Computed values

crystal & symmetry & method & remark & energy to give off O2 [eV per molecule] \\
\hline
Sr$_9$Fe$_5$WO$_{21}$ & Cm, #8 & r²SCAN+U & the crystal is unstable & 1.50 \\
Sr$_2$CuPaO$_6$ & P2$_1$/c, #14 & DFT-r2SCAN & the crystal is unstable & -1.31 \\
Ag$_2$BiNbO$_6$ & R3, #146 & DFT-r2SCAN & the crystal is unstable & -2.00 \\
CoGeTeO$_6$ & P4$_2$nm, #102 & r²SCAN+U & the crystal is unstable & 2.18 \\